Q: What does HSE06+D3(BJ) give for C$_4$H$_6$N$_4$O$_3$S$_2$ (space group P$\bar{1}$, #2) (pressure: 4 GPa) (remark: doubtful: the cell isn't fully relaxed)?
A: The calculated E$_g$ (direct) is 4.310 eV and the hole eff. mass (directional harmonic avg.) is 4.892 mₑ.

Task: estimate the HSE06 result for W (space group Pm-3n).
Answer: calculated bandgap 0.00 eV
Measurements on it find a band gap of 0 eV (β, a metal, no gap).

Task: estimate the PET-MAD-S 1.6 (machine-learned potential) result for MgHg$_4$S$_4$Se (space group Imm2, #44).
Answer: G$_{Hill}$ 14.26 GPa, isotropic Young's modulus in the Voigt–Reuss–Hill (VRH) scheme 39.27 GPa, ν (Hill average) 0.377, polycrystalline longitudinal sound velocity 3.317 km/s, transverse elastic wave velocity in the polycrystal 1.472 km/s and Debye characteristic temperature from elastic data 166.7 K

Q: What does HISS give for Ni$_8$Mg (space group I4/mmm, #139)?
A: The magnetic moment is 0.74 Bohr magnetons per atom.

Task: estimate the SevenNet-l3i5 (machine-learned potential) result for Ba2SnGeO6 (space group P4/mmm).
Answer: mean atomic volume 13.7 Å³ per atom

Task: estimate the PET-MAD-S 1.6 (machine-learned potential) result for CsLiZrF6 (space group P312).
Answer: mean atomic volume 18.5 Å³ per atom

Task: estimate the optB88-vdW result for Pb$_3$MgSe$_4$ (space group R$\bar{3}$m, #166).
Answer: calculated E$_g$ (direct) 0.659 eV

Q: What does vdW-DF2 give for CdHg$_4$Te$_5$ (space group I$\bar{4}$, #82)?
A: The ΔE$_f$ is -0.06 eV/atom.

Task: estimate the r2SCAN result for Ni$_3$Sb (space group P6$_3$/mmc, #194) (pressure: 15 GPa).
Answer: lattice parameter a 5.114 Å, lattice parameter c 4.145 Å, density 10.54 g/cm^3, mean nearest-neighbour distance 2.508 Å, shortest bond length from Sb to its first coordination sphere 2.557 Å and longest Sb–neighbour distance in the first coordination sphere 2.566 Å

Task: estimate the PET-MAD-S 1.6+D3(BJ) (machine-learned potential) result for monoclinic HfCaNa2Te4 (space group P2/m, #10) ((010)-plane biaxial strain: +1%).
Answer: mean atomic volume 29.9 Å³ per atom

Q: What does r2SCAN give for Sc3Sn2N4 (space group R-3m)?
A: The D(E) averaged from about 0.2 eV below to about 0.2 eV above E$_F$ is 0.278 states/eV per atom.

Q: What does r2SCAN give for Ca$_8$CoNi$_3$ (space group Pm, #6)?
A: The density is 2.599 g/cm^3, the mean nearest-neighbour distance is 2.700 Å, the lattice parameter a is 6.075 Å, the lattice constant b is 3.978 Å, the lattice parameter c is 14.69 Å and the β angle of the conventional unit cell is 90.17 degrees.

Q: What does r2SCAN+rVV10 give for Bi3SbSe2Te4 (space group Pm) (remark: doubtful)?
A: The extinction coefficient κ (λ = 589 nm) is 3.024.

Q: What does evGW0@r2SCAN give for Cu2CdSnS2Se2 (space group Fmm2)?
A: The calculated bandgap is 0.44 eV.

Q: What does HISS give for CaPdSi$_2$Ge (space group I4mm, #107) (with the lattice vectors of CaPdGa$_2$Ge)?
A: The calculated bandgap is 0.00 eV.

Task: estimate the r2SCAN result for FeCo$_2$Ru$_5$ (space group Cmmm, #65) (with the lattice vectors of FeCo$_2$Ni$_5$).
Answer: D(E) averaged from about 0.2 eV below to about 0.2 eV above E$_F$ 0.843 states/eV per atom